Computed values

Interstitial Li neighboring substitutional Zn on the Ga site in beta-gallium oxide (charge +2, spin 1, on the Ga site with 4 O at a mean 1.84 Å, about Cs symmetry, nucleus: Ga with 4 O at 1.83 to 1.86 Å, 3.25 Å from the atom with the most spin) was studied in DD-PBE0 on HSE06 geometries (remark: the isotropic part lacks core polarization), where its ⁶⁹Ga isotropic hyperfine coupling equals -21.7 MHz and its axial hyperfine coupling constant b of ⁶⁹Ga (with A∥ = a + 2b) equals 0.43 MHz.
Sc on Ga's site next to a vacancy of Ga in wurtzite GaN (P63mc) (charge 0, spin 3/2, about Cs symmetry, nucleus: Ga with 4 N at 1.92 to 1.95 Å, 1.92 Å from the atom with the most spin, mean of 2 alike) was studied in DD-PBE0 on HSE06 geometries (remark: the isotropic part lacks core polarization), where its ⁶⁹Ga isotropic hyperfine coupling equals -32.3 MHz and its axial hyperfine coupling constant b of ⁶⁹Ga (with A∥ = a + 2b) equals -0.36 MHz.
Interstitial Ta in GaAs (gallium arsenide) (charge +2, spin 3/2, about Td symmetry, nucleus: Ga with 4 As at 2.44 to 2.47 Å, 6.22 Å from the atom with the most spin, mean of 12 alike) was studied in PBEsol on HSE06 geometries (remark: the isotropic part lacks core polarization), where its ⁶⁹Ga isotropic hyperfine coupling equals 4.12 MHz and its axial hyperfine coupling constant b of ⁶⁹Ga (with A∥ = a + 2b) equals 0.17 MHz.